DFT results

Compound	Space group	Method	Result
Sr4V4O11	C2	DFT-r2SCAN	formation energy -2.97 eV per atom
TiSn2	Fddd	DFT-r2SCAN	volume 22.4 Å³ per atom